First-principles data

1. bare Cu(111), surface Cu atom (bonded to 9 Cu, and to B of the adsorbate; level with the adsorbate-free surface's top heavy atom; one of 2 alike) beside the adsorbed product of the step BCl3 → BCl2* + Cl*, coverage 1.14 per nm²: RPBE ΔSCF on r2SCAN+rVV10 geometries (remark: its lab check passed, but had no case like this; the product may have lower forms) binding energy of the Cu 2p3/2 photoemission line (zero at the Fermi level, calibrated using one measured line) 932.95 eV, ΔBE(Cu 2p3/2) vs. the substrate peak 0.14 eV